First-principles data

Calculations on silicon substituted for scandium at the coincidence-site-lattice (CSL) interface of Al₃Sc(111) and Ru(0001) (0.87 nm² of interface per solute atom, supercell with 3:13 surface cells, rotation angle 16.1°, in-plane strains in Ru of 2.7% and 2.7%) with RPBE (remark: the same calculation in r2SCAN missed its lab check; an idealized interface, with no sites tried inside the Ru; the conductor would break within itself first) yield a Rice-Wang change in the work of separation per solute atom (negative if embrittling) (solute on the Al3Sc fracture surface) of 0.91 eV.
With r²SCAN+rVV10//rev-vdW-DF2, we obtain for the dissociation of adsorbed AlH₂(N(CH₃)₃) into adsorbed AlH₂ and adsorbed N(CH₃)₃ on Mo(110) (remark: this method puts whole depositions too far uphill) a reaction energy (each species adsorbed separately) of 0.54 eV.
Calculations on a short-circuited SrVO₃/PbTiO₃/SrVO₃ (001) capacitor with a tetragonal P4mm film and VO₂-terminated electrodes (abrupt interfaces, cubic-phase perovskite SrVO₃ strained to match a single-domain, PbO-terminated film of 17 cation planes) with LDA on r²SCAN+rVV10 geometries (remark: not checked against measurements; carriers spilled into the film in r2SCAN+rVV10, so barriers and fields reflect a pinned band edge, not the interface) yield an out-of-plane electric field in the film (negative if it opposes the polarization) of -2.9 MV/cm.
Calculations on the aqueous-phase deprotonation step [Ge(C₂H₃O₂)(OH)₃(H₂O)] → [Ge(C₂H₃O₂)(OH)₄]⁻ + H⁺ (ligand, in any protonation state: acetate) with PBE0-D3(BJ)/SMD//B3LYP-D4 with 12 explicit outer waters (remark: the same calculation in ωB97M-V/SMD missed its lab check; the method's mean absolute error on like measurements is 2.2 log units) yield a pKa at 25 °C of 3.4.
Calculations on an O atom (bonded to 1 In, 1 Ga and 1 Zn; 3.59 Å from the defect) at interstitial H (charge +1; as a hydroxyl; nearest metals Zn at 2.4 Å, In at 2.7 Å, In at 2.7 Å, In at 2.7 Å and Ga at 3.4 Å) in amorphous In-Ga-Zn oxide (In:Ga:Zn = 3:1:2) with DFT (r2SCAN) (remark: not checked against measurements; a learned potential made the glass; without the cell's charged background, about 0.2 eV higher per unit of positive charge; with the core hole its sign may differ) yield an initial-state O 1s binding-energy shift (relative to its element's mean in the defect-free film) of 0.25 eV and an initial-state O 1s binding-energy shift (relative to the same atom without the defect) of 0.02 eV.
Calculations on a Ga atom (neighbours O at 1.81, 1.90, 1.93, 1.97 and 2.12 Å; nearest metal Ga at 2.86 Å) in amorphous InGaZnO₄ generated with a cooling rate of 270 K/ps (sample 5, generated by quenching, no defect introduced) with LAK ΔSCF on r²SCAN geometries (remark: not checked against measurements; a learned potential made the glass) yield a core-level Ga 2p binding-energy shift (relative to its element's mean in the defect-free film) of -0.37 eV.
With ωB97X-D3(BJ), we obtain for the reactant-side complex along the gas-phase abstraction path from NbF₅ + CH₃ to NbF₄ + CH₃F (total electron spin 1/2) an entropy at 298 K and 1 bar relative to the separated reactants of -110.2 J/(mol K), a Nb-C distance (additional bond between the two reactants) of 2.80 Å, a Nb-C Mayer bond order (additional bond between the two reactants) of 0.37, a total Hirshfeld charge on the first reactant's atoms of -0.14 e and a net spin population on the first reactant's atoms of 0.16.
With PBEsol with spin-orbit coupling, we obtain for monolayer In₂S₃ in the α-In₂Se₃ structure (ε_xx = ε_yy = -4%, geometry optimized from a polar structure, bottom metal CN = 4, top metal CN = 6) (remark: not checked against measurements; another form is lower than the polar one) a valence band maximum relative to the vacuum above (at Γ) of -6.717 eV and a conduction band minimum relative to the vacuum above (at Γ) of -5.570 eV.